DFT results

Task: estimate the r2SCAN+rVV10 result for hexagonal ScPdSn [P6̄2c, hexagonal].
Answer: volume 19.2 Å³/atom